| Formula | Space group | System | Functional | Result |
|---|---|---|---|---|
| Mg2NbMoO6 | No. 146 | at 300 kelvin | r²SCAN+U | phonon thermal conductivity in the a direction inside one 100 nm grain 5.3 W m-1 K-1; lattice contribution to the thermal conductivity along b within one grain of size 100 nm 5.3 W m-1 K-1; c-axis lattice thermal conductivity of a single 100 nm grain 6.0 W m-1 K-1 |
| CaAl2Si2-type BaMg2As2 | - | - | r²SCAN + spin-orbit coupling | σ/τ at zero doping and T = 900 K 0.0029 ×10¹⁸ per Ω m s |
| HoOF | R-3m | electrons | r²SCAN + spin-orbit coupling | S at carrier concentration 1e+18 cm⁻³ and T = 600 K -723 μV K⁻¹; S at carrier concentration 1e+19 cm⁻³ and T = 600 K -524 μV K⁻¹; S at carrier concentration 1e+20 cm⁻³ and T = 600 K -326 μV K⁻¹; S at carrier concentration 1e+21 cm⁻³ and T = 600 K -131 μV K⁻¹ |
| SrPd2Ge2 | No. 139 | - | r2SCAN | vib. free energy (50 K) 22 meV atom⁻¹; vib. free energy (100 K) 16 meV atom⁻¹; vib. free energy (200 K) -9 meV atom⁻¹; vib. free energy (298 K) -46 meV atom⁻¹; vib. free energy (600 K) -202 meV atom⁻¹; vib. free energy (1000 K) -470 meV atom⁻¹ |